Formula & Theory & Remark & Result \\
\hline
I4$_1$/amd Sn(110)/Fm$\bar{3}$m SrO(100) & r2SCAN+rVV10 & this method failed a lab check: work of separation & work of separation 0.597 J/m² \\
F$\bar{4}$3m CdS(110)/F$\bar{4}$3m BeS(110) & r2SCAN+rVV10 & - & work of separation 0.417 J/m²; shortest distance across 2.13 Å; interface dipole -0.362 eV \\
Fm-3m CaF2(111) on I4/mmm K2MgH4(001) & r2SCAN+rVV10 & - & work of separation 0.228 J/m²; shortest distance across 2.71 Å; interface dipole 0.311 eV \\
P63/mmc Co(10-11) on P3112 V6C5(0001), fit 2 & r2SCAN+rVV10 & - & work of separation 5.25 J/m²; shortest distance across 1.89 Å; contact potential -0.694 eV \\